Q: What does ωB97M-V/SMD//B3LYP-D4 with no outer waters give for [Sc(C₅H₇O₂)(OH)(H₂O)₃]+ in water (octahedral, singlet, ligand bound by 2 carbonyl O; ligand, in any protonation state: acetylacetonate)?
A: The intrinsic atomic orbital (IAO) charge of the Sc atom is 1.38 e, the intrinsic atomic orbital charge on the acetylacetonate ligand is -0.41 e, the mean net charge per inner-sphere water molecule in the intrinsic atomic orbital basis is 0.17 e, the hydroxo ligand charge q(OH) from IAO population analysis is -0.49 e and the partial charge on the most positive H atom from intrinsic atomic orbital analysis is 0.441 e.